{"compound": "monoclinic NbTaAs2O10", "space_group": "Pm, #6", "system": "constrained to the TaNbV2O10 lattice", "method": "r2SCAN", "hole mass (harmonic mean over directions) [m_e]": 1.766}
{"compound": "orthorhombic arsenic pentoxide", "space_group": "Fdd2, #43", "system": "(100) biaxial strain, ε = +1.2%", "method": "LDA", "remark": "doubtful", "hole mass (harmonic mean over directions) [m_e]": 2.288}